In2Ga2AlP5 [C222] / PBEsol (remark: doubtful: it relaxed to a cell whose proportions differ from the given one's by over 8%) / CBM effective mass: 0.13 m0